r²SCAN gives monoclinic YLuH2O2S2 (#6) a density of 4.990 g/cm³, a mean distance to the nearest neighbour of 1.738 Å, a lattice constant a of 5.407 Å, a lattice constant b of 3.878 Å, a lattice constant c of 6.270 Å and a β of the conventional cell of 113.6 °. r²SCAN+D3(BJ) gives a neutral Se vacancy (3-fold site) in Al2Se5 (C2/m) (42-atom cell, Se-rich) (remark: doubtful: the cell's symmetry or starting geometry may have kept it from a lower structure) a defect formation energy of 3.64 eV.